{"formula": "Bi1 Pb2 Se3 Te1 Tl1", "sg": "Pmmm, #47", "xc": "r²SCAN+rVV10", "calculated band gap [eV]": 0.0}
{"formula": "Ca1 Fe1 N2", "sg": "Fdd2, #43", "xc": "r2SCAN meta-GGA", "theoretical density [g/cm3]": 4.15, "E_hull (compound itself excluded from the hull) [meV atom⁻¹]": 114, "crystal binding energy relative to isolated atoms [eV per atom]": 4.64, "DOS at EF [per eV per atom]": 0.25}
{"formula": "Ag1 Co2 O4", "sg": "P2/c, #13", "xc": "r²SCAN+U", "largest local moment [Bohr magnetons]": 1.07, "saturation magnetisation μ_0M_s [T]": 0.00, "E(lowest non-FM order) − E(FM) [meV per magnetic atom]": -11}
{"formula": "Ga1 Mn6 Nb6 Si4 Zn1", "sg": "P3, #143", "case": "(20-21) face", "xc": "r2SCAN meta-GGA", "γ_surf [J/m2]": 2.3}
{"formula": "TlGaSe2", "sg": "P41212", "case": "(001) surface", "xc": "r²SCAN+rVV10", "ionization energy [eV]": 5.4}
{"formula": "Al1 La2 N2 O4 Ta1", "sg": "I4/mmm, #139", "xc": "HSE06 hybrid DFT", "average volume per atom [Å^3/atom]": 12}
{"formula": "C1 Mn2 Ti3 V1", "sg": "Fd-3m, #227", "case": "double counting: fixed, bands: pbesol, kelvin: 600", "xc": "PBEsol+DMFT at 600 K with a fixed double counting, paramagnetic", "Eg (DMFT, paramagnetic) [eV]": 0.0, "mass enhancement m*/m from DFT+DMFT": 1.59, "Sommerfeld coefficient γ per formula unit from DMFT [mJ/(mol K²)]": 33.6, "maximum single-axis long-lived local moment of the paramagnetic phase from DMFT [Bohr magnetons]": 0.87, "largest instantaneous local magnetic moment along one axis from DMFT [Bohr magnetons]": 2.29}
{"formula": "Fe12 N3 Pd4", "sg": "Im-3m, #229", "xc": "r2SCAN meta-GGA", "largest local moment [Bohr magnetons]": 2.81, "saturation magnetisation μ_0M_s [T]": 1.84, "Fermi-level spin polarization magnitude [%]": 95, "E(lowest non-FM order) − E(FM) [meV per magnetic atom]": 105}
{"formula": "Al2MoO6", "sg": "P42/mcm", "xc": "r2SCAN meta-GGA", "theoretical density [g/cm3]": 4.48, "E_hull (compound itself excluded from the hull) [meV atom⁻¹]": 161, "crystal binding energy relative to isolated atoms [eV per atom]": 5.93}
{"formula": "Be1 Hg1 Te2", "sg": "Pna21, #33", "xc": "r²SCAN+rVV10", "calculated band gap [eV]": 1.4}
{"formula": "F2 O4 Ru2 V1", "sg": "Pmn21, #31", "xc": "r²SCAN+U", "enthalpy of formation [eV per atom]": -1.9}
{"formula": "Pt1 S2 Zn1", "sg": "P42/mmc, #131", "case": "(0 0 1) face", "xc": "r2SCAN meta-GGA", "γ_surf [J/m2]": 0.7}
{"formula": "monocalcium silicate (CaSiO3)", "sg": "R-3, #148", "xc": "HSE06 hybrid DFT", "calculated band gap [eV]": 6.2}
{"formula": "iron sesquioxide (Fe2O3)", "sg": "Ia-3, #206", "xc": "r²SCAN+U", "shear modulus [GPa]": 83, "modulus of elasticity in tension [GPa]": 219, "lab value": "Fe2O3 (hematite, R-3c): shear modulus = 91 GPa (298 K), Young's modulus = 200 GPa (approximate)"}
{"formula": "Ni1 O4 Zn2", "sg": "P4122, #91", "xc": "r²SCAN+U", "average volume per atom [Å^3/atom]": 10}
{"formula": "Fe9 Ga2 Mg1", "sg": "P-3m1, #164", "xc": "r2SCAN meta-GGA", "theoretical density [g/cm3]": 7.45, "E_hull (compound itself excluded from the hull) [meV atom⁻¹]": 82, "crystal binding energy relative to isolated atoms [eV per atom]": 4.12, "DOS at EF [per eV per atom]": 0.45}
{"formula": "Al2 Ba2 N4 Sr1", "sg": "P2/c, #13", "xc": "r2SCAN meta-GGA", "average volume per atom [Å^3/atom]": 17}
{"formula": "Be1 Fe14 Th3", "sg": "P-62m, #189", "case": "(30-31) face", "xc": "r2SCAN meta-GGA", "γ_surf [J/m2]": 1.9}
{"formula": "Ni2 V1 W1", "sg": "P-1, #2", "xc": "r2SCAN meta-GGA", "calculated band gap [eV]": 0.0}
{"formula": "Fe2 Mg6 Ni3 O12", "sg": "C2/m, #12", "xc": "r²SCAN+U", "net magnetization [Bohr magnetons per atom]": 0.0}
{"formula": "Na8 O6 Ti1", "sg": "I-4, #82", "xc": "r2SCAN meta-GGA", "average volume per atom [Å^3/atom]": 14}
{"formula": "Hf6Ge", "sg": "P63/m", "xc": "r2SCAN meta-GGA", "theoretical density [g/cm3]": 12.95, "E_hull (compound itself excluded from the hull) [meV atom⁻¹]": 189, "crystal binding energy relative to isolated atoms [eV per atom]": 6.13, "DOS at EF [per eV per atom]": 0.52}
{"formula": "TiTe3", "sg": "P21/m", "xc": "r²SCAN+rVV10", "bulk modulus B0 [GPa]": 36}
{"formula": "Ag2 O5 Si1 Zn2", "sg": "P63, #173", "xc": "r2SCAN meta-GGA", "enthalpy of formation [eV per atom]": -1.6}
{"formula": "As1 Bi1 Ca1 Cl2 O4", "sg": "P-1, #2", "xc": "r²SCAN+rVV10", "remark": "the crystal is unstable", "O2 release energy [eV per molecule]": 1.75}
{"formula": "AlCr2TiN4", "sg": "R-3m", "xc": "r2SCAN meta-GGA", "enthalpy of formation [eV per atom]": -1.2}
{"formula": "Mn1 O4 Ti1", "sg": "I41md, #109", "xc": "a test of r²SCAN's magnetic order (no splitting calculated)", "remark": "not an altermagnet", "HSE06 mean altermagnetic band splitting [eV]": 0.000}
{"formula": "Hf1 Nb3 S2", "sg": "Pmma, #51", "xc": "r2SCAN meta-GGA", "net magnetization [Bohr magnetons per atom]": 0.0}
{"formula": "F6 Se1 Zn1", "sg": "R-3, #148", "xc": "the RPA on the rivals' mixture (on r²SCAN's orbitals)", "RPA energy with respect to decomposition products [meV atom⁻¹]": 20}
{"formula": "Bi2RuO5", "sg": "P1", "xc": "r²SCAN+rVV10", "calculated band gap [eV]": 0.0}
{"formula": "Bi2 Cd1 Cs1 Mn1", "sg": "P42/mmc, #131", "xc": "r2SCAN meta-GGA", "average volume per atom [Å^3/atom]": 35}
{"formula": "Pt3 Se2", "sg": "C2/m, #12", "xc": "r²SCAN+rVV10", "average volume per atom [Å^3/atom]": 18}